Simulation summary

| Crystal | System | Theory | Remark | Stable charge across the gap of amorphous InGaZnO4 [e] |
|---|---|---|---|---|
| oxygen vacancy with incorporated fluorine near the interface of amorphous SiO$_2$ on amorphous InGaZnO$_4$, model 2 | 1.2 Å from interface 1 on the amorphous InGaZnO$_4$ side | r²SCAN | one site in one model; shallow levels aren't counted | 1 |
| an O vacancy near the interface of amorphous Al2O3 on amorphous InGaZnO4 | 0.6 Å into the amorphous Al2O3 from interface 1 | HSE06 | one site in one model; shallow levels aren't counted; a lower structure may be missing | 2 |
| H interstitial near the amorphous HfO$_2$/amorphous InGaZnO$_4$ interface | on the a-HfO$_2$ side, 5.2 Å from interface 1, bonds: 1 O at charge +1, 2 Hf at charge -1 | HISS | one site in one model; shallow levels aren't counted | 1 |